Computed values

Q: What does r2SCAN+rVV10 give for a T-phase (P42/nmc) Hf$_{0.5}$Zr$_{0.5}$O$_2$ (101) film with 8 layers of metal ions and vacuum on both sides (indexed on a 3.6 × 3.6 × 5.2 Å cell, Hf and Zr in alternate planes, in-plane lattice relaxed, with areas as cut, bare) (remark: not checked against measurements)?
A: The mean cation q$_{Bader}$ (cation layer 7 from the higher-E$_{vac}$ face) is 2.69 e and the mean cation q$_{Bader}$ (cation layer 8 from the higher-E$_{vac}$ face) is 2.67 e.

Q: What does r2SCAN+rVV10 give for a free-standing (101) slab of polar orthorhombic (Pca21) HfO$_2$ with 8 cation layers (polar axis [001], no adsorbates) (remark: not checked against measurements; it may have no barrier to the lower form; only metastable)?
A: The average cation Bader charge in cation layer 7 (counted from the positive polar surface) is 2.64 e and the average cation Bader charge in cation layer 8 (counted from the positive polar surface) is 2.59 e.

Q: What does r2SCAN+rVV10 give for a free-standing (110) slab of polar orthorhombic (Pca21) ZrO$_2$ with 8 cation layers (polar axis: c, biaxial strain: -3%, adsorbates: none) (remark: not checked against measurements; it may have no barrier to the lower form; only metastable)?
A: The mean cation q$_{Bader}$ (cation layer 7 from the higher-E$_{vac}$ face) is 2.66 e and the mean cation q$_{Bader}$ (cation layer 8 from the higher-E$_{vac}$ face) is 2.59 e.